Simulation summary

WAu3 (Pmmn), +1.5% uniaxial strain along [010] / HSE06 / V/N: 16.8 A^3/atom
BaZnCd6 (P4/mmm), -1% biaxial strain in the (110) plane / HSE06 / V/N: 26.1 A^3/atom